thermal ALD of rhodium on (100)-oriented rhodium by consecutive exposures to Rh(C2H4)2(acetylacetonate), O2 and H2, doses: 10 Pa for 2 s then 100 Pa for 10 s then 100 Pa for 10 s, with 5 s purges, acac: acetylacetonate
functional: a mean-field microkinetic model on r²SCAN+rVV10//rev-vdW-DF2 (worse than guessing on published processes)
remark: this model missed its lab check; the model has no sink for the precursor's carbon, so any that stays limits growth; saturation is unsure, as dense layers rebuild the surface; self-limited growth
net Rh atom uptake per ALD cycle at 100 °C: 1.4 atoms/nm²
net Rh atom uptake per ALD cycle at 200 °C: 1.7 atoms/nm²
net Rh atom uptake per ALD cycle at 300 °C: 1.5 atoms/nm²
net Rh atom uptake per ALD cycle at 400 °C: 1.4 atoms/nm²